Hf2GeSiO8 (Pm); GGA-PBE; cell volume per atom 10.8 A^3/atom